First-principles data

[r2SCAN] O-vacancy center plus extra N in the near-interface region of the Al2O3/Ge(001) structure, d = 0.4 Å from interface 1 (upper Ge(001)/a-Al2O3 interface) into amorphous Al2O3 (remark: one site in one model; shallow levels aren't counted): stable charge with the Fermi level at the VBM of Ge = 0.00 e, stable charge with the Fermi level at the CBM of Ge = -1 e
[HISS] Ge_2O≡Ge• dangling bond with added SH, near the HfO2/Ge(001) interface, 0.3 Å deep in Ge, interface 2, bottom Ge(001)/HfO2 interface (remark: one site in one model; shallow levels aren't counted; a lower structure may be missing; the passivant also bonds to other atoms; a nearby site is lower; a lower state of another sort isn't counted): stable charge with the Fermi level at the VBM of Ge = 2 e, stable charge with the Fermi level at the CBM of Ge = 0.00 e